Task: estimate the r2SCAN+D3(BJ)-ATM result for C in R$\bar{3}$.
Answer: theoretical smallest direct gap 5.031 eV
In the lab, C (diamond, Fd-3m) shows a smallest direct gap of 7.3 eV (Γ25'v to Γ15c).

Q: What does DFT-PBE give for a freestanding sheet of Sn₂AsBr in Pmn2₁, orthorhombic (thickness of 2 layers)?
A: The ionization potential is 5.27 eV.

Q: What does PET-OMAD-S (machine-learned potential) give for CdPb₃SeSTe₂ in P1, #1?
A: The volume is 28.5 Å³ per atom.

Q: What does rVV10 give for the neutral barium self-interstitial in BaThBr$_6$ in Pmma (32-atom host supercell) (remark: doubtful)?
A: The net spin moment of the cell is 2 μB.